We ran r2SCAN on orthorhombic Sc5Re2C7 (scandium rhenium carbide) (Cmmm) and found that its density is 6.63 g cm⁻³, its energy relative to the most stable decomposition products is -82 meV atom⁻¹, its cohesive energy (E_coh) is 6.93 eV atom⁻¹ and its DOS(E_F) is 0.18 per eV per atom.
We ran r2SCAN on the (0001) face of rhombohedral intermetallic CaGa (R-3m) and found that its surface energy γ is 0.38 J/m².
We ran r2SCAN on a dilute Cr impurity in tetragonal pentaniobium trisilicide (Nb5Si3) (I4/mcm) and found that its E_sol(Cr) is -0.13 eV, its chromium solution energy E_sol at saturation is 0.07 eV and its ΔV_rel(Cr) is -5.1 Å3.
When Ti3Al5 (Pmmm) is calculated with r2SCAN, the magnetic moment per atom is 0.00 μB per atom.